Simulation summary

RPBE run on a 2-atom Ru cluster on bare RuAl(110), lowest form found, unreacted with the surface (remark: the same calculation in r2SCAN+rVV10 missed its lab check) finished: average adatom–adatom binding energy per atom of the cluster, isolated-adatom reference (positive = attractive) = 0.22 eV, detachment energy of one atom to an isolated adatom = 0.44 eV, energy per atom relative to the bulk metal = 1.20 eV, cluster binding energy per atom with respect to atoms in vacuum (> 0 if bound) = 4.78 eV
HSE06 on r2SCAN+rVV10 geometries run on magnesium- and tantalum-codoped wurtzite AlN, with 25% and 12.5% of cation sites occupied, respectively, (0001) film, biaxial strain ε = +3%, one Al₃₀Mg₁₂Ta₆N₄₈ quasirandom cell, lowest-lying unconstrained +P to −P path found, 48 f.u. (remark: not checked against measurements) finished: ferroelectric switching barrier = 46.4 meV per formula unit